Calculated properties

crystal  method  remark  E_f [CH4(g)/H2O(g)/H2(g) reference] [eV]
CH3C(O)O adsorbed on the Mo(321) surface  r²SCAN+rVV10//rev-vdW-DF2  the same calculation in rev-vdW-DF2 missed its lab check  -0.09